DFT results

amorphous HfO2 with 6.7 OH per nm², diethylzinc adsorbed on a full inhibitor layer of (dimethylamino)trimethylsilane (bound by SiMe3(NMe2) + H* → SiC3H9* + C2H7N; 2.5 per nm²), less one molecule per cell,, 1.19 nm² cell, gas at 10 Pa; transition-state theory on r2SCAN+rVV10 (remark: not checked against measurements; one patch of a glass that a learned potential made; with estimated vibrations); log10 θ_mol,eq (fractional, non-reactive) at 250 °C -4.3
bare (100) face of TiN, MoO2Cl2 adsorbed on a full inhibitor layer of 2,2,6,6-tetramethyl-3,5-heptanedione (enol) (bound by Hthd → C11H19O2* + ½ H2; 1.7 per nm²), 1.78 nm² periodic slab, gas held at 10 Pa; transition-state theory on optB88-vdW//r2SCAN+rVV10 (remark: not checked against measurements; it binds more strongly between the inhibitors; its electronic state is in doubt; the adsorbed precursor is ionized, so this holds only at about one per cell; with estimated vibrations); log10 θ_mol,eq (fractional, non-reactive) at 400 °C -3.3